We ran SevenNet-l3i5 (machine-learned potential) on cubic BiGaO3 and found that its volume is 12 Å³/atom.
We ran GFN1-xTB (tight binding) on ordered Si0.5Ge0.5 in C2/c, no. 15 and found that its volume is 23 Å³/atom.